DFT results

Crystal  Symmetry  Functional  Mean distance from Mn to its 6 nearest neighbours [Å]  Mean distance from Fe to its 6 nearest neighbours [Å]
Mn3FeSn2F12  C2  PBEsol  2.109  2.064